Computed values

| crystal | system | functional | remark | result |
|---|---|---|---|---|
| interstitial H near the interface of HfO2 on In-terminated InP(001) | 1.3 Å into the InP from interface 2, the lower cation-terminated (001) face of InP against HfO2, bonded to 1 O at charge +1, bonded to 1 Hf + 1 In at charge -1 | hybrid DFT (HSE06) | one site in one model; a metastable level; its depth differs with its charge; this method missed its lab check | thermodynamic charge transition level ε(0/-1) referenced to the InP valence band maximum 0.76 eV; E$_{c}$ − E(0/-1), InP 0.56 eV; (0/-1) charge transition level above the a-HfO$_{2}$ VBM 2.30 eV; conduction band minimum of amorphous HfO$_{2}$ minus the (0/-1) charge transition level 3.26 eV |
| interstitial H in the near-interface region of the Al$_{2}$O$_{3}$/In-terminated InP(001) system | 1.7 Å into the InP from interface 2, the lower cation-terminated (001) face of InP against Al2O3, bonded to 1 P at charge +1, bonded to 1 P at charge -1 | HISS | one site in one model; its depth differs with its charge; the same calculation in HSE06 missed its lab check | thermodynamic charge transition level ε(+1/-1) referenced to the InP valence band maximum 1.69 eV |